DFT results

K3NbO8 in I-42m, neutral K vacancy (12-fold site), 24-atom cell | r2SCAN+rVV10 | total spin magnetic moment of the cell: 1 μ_B | maximum site-projected spin moment: 0.112 μ_B
CaCN2 in R-3m, Ga at the C position (Ga_C), sublattice concentration 1/8 | LAK | total spin magnetic moment of the cell: 0.975 μ_B | maximum site-projected spin moment: 0.243 μ_B
Si7Ge in Cm, In substituting for Ge, 1 in 4 | WC (remark: doubtful) | total spin magnetic moment of the cell: 0.000 μ_B | maximum site-projected spin moment: 0.000 μ_B
Ga2AlP3 in P3m1, neutral vacant Al site (Va_Al) (site 1 of 2), supercell of 36 atoms | PBE (remark: doubtful: the moment doesn't fit the electron count, so bands are partly filled on this k-mesh) | total spin magnetic moment of the cell: 1.376 μ_B | maximum site-projected spin moment: 0.151 μ_B
SnPtS2Se2 in P3m1, Sb substituting for Sn, 1 in 4 | PBE+D3(BJ) (remark: doubtful: the moment doesn't fit the electron count, so bands are partly filled on this k-mesh) | total spin magnetic moment of the cell: 0.555 μ_B | maximum site-projected spin moment: 0.073 μ_B
cubic CaTiO3 in Pm-3m, neutral Ti-on-Ca antisite (Ti_Ca), supercell of 40 atoms | PBEsol (remark: doubtful) | total spin magnetic moment of the cell: 1.991 μ_B
cubic Li3Bi in Fm-3m, Pb substituting for Li (next to 4 Bi and 4 Li), 1 in 24 | LDA (remark: doubtful) | total spin magnetic moment of the cell: 0.232 μ_B | maximum site-projected spin moment: 0.006 μ_B
InF3 in R-3c, Sn at the In position (Sn_In), 12.5% Sn substitution | r2SCAN (remark: doubtful) | total spin magnetic moment of the cell: 0.481 μ_B | maximum site-projected spin moment: 0.072 μ_B
MgPbSn2O6 in R3, N at the O position (N_O) (3-fold site), sublattice concentration 1/18 | PBE | total spin magnetic moment of the cell: 1 μ_B | maximum site-projected spin moment: 0.253 μ_B
ordered Mo0.5W0.5O3 in P4mm, P at the O position (P_O) (next to 1 W), doped with 8.33% phosphorus and biaxially strained by +1.5% in the (001) plane | r2SCAN (remark: doubtful: the moment doesn't fit the electron count, so bands are partly filled on this k-mesh) | total spin magnetic moment of the cell: 1.72 μ_B | maximum site-projected spin moment: 0.729 μ_B
alpha-Bi2SeO5, neutral vacant Bi site (Va_Bi) (site 2 of 3), supercell of 32 atoms | r2SCAN+D3(BJ) | total spin magnetic moment of the cell: 1 μ_B | maximum site-projected spin moment: 0.638 μ_B
MgCu4Sn in F-43m, Ti at the Mg position (Ti_Mg), sublattice concentration 1/4 | PBE (remark: doubtful) | total spin magnetic moment of the cell: 0.815 μ_B | maximum site-projected spin moment: 0.653 μ_B
ordered Sc0.5In0.5N in P-6m2, neutral N self-interstitial (N_i), supercell of 32 atoms | PBEsol | total spin magnetic moment of the cell: 1 μ_B | maximum site-projected spin moment: 0.298 μ_B
cristobalite-like BPO4, Sn at the P position (Sn_P), sublattice concentration 1/5 | mBJ | total spin magnetic moment of the cell: 1 μ_B | maximum site-projected spin moment: 0.210 μ_B
wurtzite MgO, N at the O position (N_O), 6.25% N substitution | PBE | total spin magnetic moment of the cell: 1 μ_B | maximum site-projected spin moment: 0.577 μ_B
cubic SrTiO3 in Pm-3m, neutral Ti-on-Sr antisite, 40-atom cell | PBE | total spin magnetic moment of the cell: 1.996 μ_B | maximum site-projected spin moment: 1.521 μ_B
BaSi6N8O in Cm, Ga at the Si position (Ga_Si) (next to 3 N and 1 O), sublattice concentration 1/12 | r2SCAN+rVV10 | total spin magnetic moment of the cell: 1 μ_B | maximum site-projected spin moment: 0.171 μ_B
InGa2Al3As6 in Pm, Pb at the Ga position (Pb_Ga) (site 1 of 2), sublattice concentration 1/4 | PBEsol (remark: doubtful) | total spin magnetic moment of the cell: 0.213 μ_B | maximum site-projected spin moment: 0.024 μ_B
YAgO2 in P6_3/mmc, Cl at the O position (Cl_O), sublattice concentration 1/16 | PBEsol (remark: doubtful: the moment doesn't fit the electron count, so bands are partly filled on this k-mesh) | total spin magnetic moment of the cell: 0.890 μ_B | maximum site-projected spin moment: 0.127 μ_B
rock-salt CdS in Fm-3m, neutral Li interstitial, 32-atom cell | PBEsol (remark: doubtful) | total spin magnetic moment of the cell: 0.106 μ_B | maximum site-projected spin moment: 0.002 μ_B
WMo3S4Te4 in Pm, neutral Mo vacancy (site 3 of 3), 24-atom cell | LDA (remark: doubtful) | total spin magnetic moment of the cell: 0.322 μ_B | maximum site-projected spin moment: 0.110 μ_B
Cs3CuO in P6_3/mmc, Cl at the O position (Cl_O), sublattice concentration 1/6 | PBE (remark: doubtful) | total spin magnetic moment of the cell: 0.003 μ_B | maximum site-projected spin moment: 0.000 μ_B
ordered Hf0.25Zr0.75O2 in Pmm2, Y at the Zr position (Y_Zr) (site 2 of 2), sublattice concentration 1/6 | SCAN | total spin magnetic moment of the cell: 1 μ_B | maximum site-projected spin moment: 0.134 μ_B
MgV2O6 in C2/m, neutral vacant O site (Va_O) (3-fold site), supercell of 27 atoms | r2SCAN | total spin magnetic moment of the cell: 2 μ_B | maximum site-projected spin moment: 1.410 μ_B